First-principles data

hybrid DFT (HSE06) gives GeSiCSn (space group I2₁2₁2₁) (+2% strain applied along the [010] axis) a theoretical minimum direct band gap of 1.465 eV, a direction-averaged hole mass mh (harmonic mean) of 0.474 m_0, an energy difference ΔE with respect to the unstrained lattice of 3.471 meV/atom and a uniaxial stress (+ tensile, − compressive) of 3.174 GPa.
DFT-PBEsol predicts that CaCu2As2 (space group P4/nmm) has a N(E) within ~0.2 eV of EF of 0.268 states/eV per atom.
OFR2 predicts that AgNCO (space group R3m) has a theoretical minimum direct band gap of 1.612 eV.
MACE-MPA-0 (machine-learned potential) gives MnNi2Li (space group Fm-3m) a V/N of 11.8 Å³/atom.
SevenNet-l3i5 (machine-learned potential) predicts that Ni₂TaZn (space group P4/mmm) has an E_f of -0.20 eV/atom.
PET-OMat-S (machine-learned potential) predicts that CoRu₄WNb₂ (space group C2/m) has a B0 of 248 GPa.
MACE-MPA-0+D3(BJ) (machine-learned potential) predicts that WCl₃Br (space group C2/m) (pressurized to 1.5 GPa) has a V/N of 22.4 Å³/atom.
OFR2 predicts that Ni₄PtFeMn₄ (space group P4mm) (+1.6% (001) biaxial strain) has a net magnetization of 1.98 μB/atom.